DFT results

non-crystalline In-Zn oxide of metal composition In:Zn = 5:1, O atom (bonded to 4 In; 2.82 Å from the defect) at an O vacancy holding one H (charge +1; as H on metal; the missing O was bonded to 3 In; nearest metals In at 2.0 Å, In at 2.3 Å, In at 2.3 Å, Zn at 3.0 Å and In at 3.4 Å) / r2SCAN (remark: not checked against measurements; a learned potential made the glass; without the cell's charged background, about 0.2 eV higher per unit of positive charge; with the core hole its sign may differ) / O 1s binding energy shift in the initial-state approximation, relative to the O mean in the pristine film 0.43 eV / ΔEB(O 1s, initial state) with respect to the same site in the defect-free cell 0.14 eV
non-crystalline Ga-Zn oxide of metal composition Ga:Zn = 1:1, O atom (bonded to 2 Ga and 1 Zn; 3.10 Å from the defect) at interstitial H (charge +1; as a hydroxyl; nearest metals Ga at 2.4 Å, Zn at 2.6 Å, Zn at 2.9 Å, Ga at 3.2 Å and Zn at 3.2 Å) / r2SCAN (remark: not checked against measurements; a learned potential made the glass; includes a lasting rearrangement of the glass; without the cell's charged background, about 0.2 eV higher per unit of positive charge; with the core hole its sign may differ) / O 1s binding energy shift in the initial-state approximation, relative to the O mean in the pristine film 0.29 eV / ΔEB(O 1s, initial state) with respect to the same site in the defect-free cell -0.03 eV